Simulation summary

We ran DFT-PBEsol on MgTaRuIr in No. 216 and found that its V/N is 15.0 Å³/atom.
When a (100)-oriented HfVGa surface in No. 129 (3.7 Å thick film) is calculated with DFT-HSE06 (remark: doubtful: it includes the strain energy of another functional's geometry), the surface energy σ is 2.22 J/m2.
We ran HISS on Ni$_2$ZnSnPb$_3$ in No. 8 and found that its V/N is 20.9 Å³/atom.
When AgCu5 in Cmmm is calculated with BEEF-vdW, the DOS within ~0.4 eV of E$_F$ is 0.286 states/eV per atom.
When a neutral I vacancy (next to 1 Bi, 8 I, 4 O and 4 Y) in YBiO$_2$I$_2$ in No. 99 (24-atom supercell, elemental reference states) is calculated with rVV10, the E$_f$ is 3.70 eV.
When Cd8S3Se5 in P3m1 is calculated with HSEsol, the calculated largest spacing between adjacent energy levels near the Fermi level is 1.500 eV and the calculated energy of the lowest unoccupied state relative to the highest occupied state is 1.500 eV.
We ran MS0 on a sheet of SnInS$_2$Br in No. 11 (1 monolayer) (remark: doubtful: it includes the strain energy of another functional's geometry) and found that its formation energy is -0.58 eV atom⁻¹.
When the (110) surface of MgC2 in P42/mnm (11.1 Å film) is calculated with DFT-r2SCAN, the CBM depth below vacuum is 3.71 eV.
We ran DFT-PBEsol on ordered LaIn$_{0.5}$Ga$_{0.5}$ in No. 123 and found that its formation energy is -0.54 eV atom⁻¹.
When a (100)-oriented NaFe$_2$Sb$_2$ surface in No. 139 (6.9 Å thick film) is calculated with DFT-PBEsol, the calculated bandgap energy is 0.00 eV.
We ran DFT (LDA) on a (110)-oriented Ti$_6$C$_5$ surface in No. 12 (8.7 Å thick film) and found that its vacuum work function is 3.03 eV.
We ran r2SCAN+D3(BJ)-ATM on a neutral Te vacancy in TeSe2 in C2 (24-atom cell, Te-rich) and found that its E$_f$ is 1.45 eV.
We ran DFT-r2SCAN on Hf substituting for Sr in SrZn4Ge3 in P4/mmm (25% Hf) and found that its a-axis length is 4.401 Å, its length of lattice vector c is 7.880 Å, its mean dopant-site bond length (CN = 16) is 3.387 Å and its change in average atomic volume is -0.875 %.
When a Sr-on-La substitution in LaPt$_2$Ag$_3$ in No. 191 (1 out of 6) is calculated with DFT-r2SCAN, the a-axis length is 5.473 Å, the length of lattice vector c is 4.616 Å, the mean dopant-site bond length (CN = 6) is 3.244 Å and the change in average atomic volume is 0.255 %.
We ran DFT-r2SCAN on a Fe-on-Mo substitution in La$_2$MoO$_5$ in No. 87 (1 out of 4) and found that its net μ$_{spin}$ per cell is 2.001 μB and its largest local magnetic moment (spin contribution) is 1.537 μB.
When a (010)-oriented La$_4$N$_2$SSe$_2$ surface in No. 12 (4.0 Å thick film) is calculated with DFT-HSE06, the ionization energy is 4.09 eV.
We ran r2SCAN+rVV10 on a (010)-oriented Fe$_4$Pd$_3$Ni surface in No. 12 (6.8 Å thick film) and found that its vacuum work function is 4.31 eV.
We ran EAM (force field) on Co$_3$Ni in No. 139 (remark: without LO-TO splitting) and found that its highest phonon wavenumber at q = 0 (without LO–TO splitting) is 316 1/cm.
We ran mBEEF on a Pb-on-Zr substitution in ZrTi$_2$N$_3$ in No. 164 (1 out of 8) (remark: doubtful: it includes the strain energy of another functional's geometry) and found that its ΔE$_{sub}$ is 7.66 eV.
When Rb$_2$MnBr$_4$ in No. 139 is calculated with DFT-PBEsol, the calculated largest spacing between adjacent energy levels near the Fermi level is 2.018 eV and the calculated energy of the lowest unoccupied state relative to the highest occupied state is 2.018 eV.
When a neutral Zr vacancy in Zr$_2$Zn$_3$ in No. 127 (calculated in a cell of 30 atoms) is calculated with WC, the DOS within ~0.4 eV of E$_F$ is 0.691 states/eV per atom.
When a (110) film of BeSnSb2 (about 11 Å thick (on the ordered crystal's own axes), with As for the outermost Sb) is calculated with DFT-PBEsol, the ionization energy is 4.70 eV.
We ran DFT-HSE06 on a (11$\bar{2}$0)-oriented Ni$_3$GeSi surface in No. 187 (9.5 Å thick film) and found that its vacuum work function is 4.97 eV.
When a (010)-oriented In$_2$S$_3$ surface in No. 70 (10.7 Å thick film) is calculated with mBEEF (remark: doubtful: it includes the strain energy of another functional's geometry), the surface energy σ is 0.25 J/m2.